## substitutional C on the Si site with added F near the SiO2/4H-SiC{0001} interface, 3.2 Å into the 4H-SiC from interface 1, the Si face, (0001), of 4H-SiC against SiO2
r²SCAN results
remark: one site in one model; its depth differs with its charge; not checked against measurements
defect passivation energy (products minus reactants) for a molecular F2 reservoir, with EF midway between the VBM and CBM of 4H-SiC: -0.13 eV
defect passivation reaction energy from HF evolving 1/2 H2, exothermic negative, EF at midgap of 4H-SiC: 2.69 eV

## interfacial N dangling bond backed by three Ga, with F added, in Si3N4 on the polar faces of GaN, 1.0 Å into the GaN from interface 2, the N face, (000-1), of GaN against Si3N4
HSE results
remark: one site in one model; the site was built around H, so may be tight; a lower structure may be missing; the passivant doesn't stay bonded at the defect; the defect moves or rebonds away from this site; its depth differs with its charge; not checked against measurements
ΔE_rxn for passivation at EF = (EC + EV)/2 of GaN (molecular F2 reservoir, negative = exothermic): -2.24 eV
HF-based passivation reaction energy with 1/2 H2 by-product (negative if exothermic), Fermi energy at mid-gap of GaN: 0.67 eV